Calculated properties

formula	space group	system	theory	l = 1 component of the spin population in the atom's PAW sphere [electrons]
α-Al2O3	R-3c	Ni on Al's site, charge 0, spin 1/2, about C1 symmetry, nucleus: O with 3 Al at 1.85 to 1.96 Å and 1 Ni at 1.98 Å, 1.98 Å from the atom with the most spin	HSE06	0.034